formula & case & theory & remark & chain tilt angle from the surface normal [deg] \\
\hline
bare wurtzite ZnO(101̄0) & ordered monolayer of the carboxylic acid C19H38O2 (R-COOH → RCOO* + H*, R = octadecyl, H* on a surface anion), molecular coverage 2.98 nm⁻², 1 per periodic cell & rev-vdW-DF2 & this kind of calculation missed its lab check; such tilts were far too large & 57 \\
adsorbate-free Ag(111) surface & ordered monolayer of the phosphonic acid C11H25O4P (R-PO(OH)2 → RPO3H* + ½ H2, R = 11-hydroxyundecyl), molecular coverage 4.63 nm⁻², 1 per periodic cell & rev-vdW-DF2 & this kind of calculation missed its lab check; such tilts were far too large & 38 \\
adsorbate-free Au(111) surface & ordered monolayer of the phosphonic acid C4H11O3P (R-PO(OH)2 → RPO3* + H2, R = butyl), molecular coverage 3.43 nm⁻², 1 per periodic cell & rev-vdW-DF2 & this kind of calculation missed its lab check; such tilts were far too large; without the herringbone reconstruction & 86 \\
bare Re(0001) & ordered monolayer of the amine C18H39N (R-NH2 → RNH2*, R = octadecyl), 3.81 molecules per nm², 1 per cell & rev-vdW-DF2 & this kind of calculation missed its lab check; such tilts were far too large & 48 \\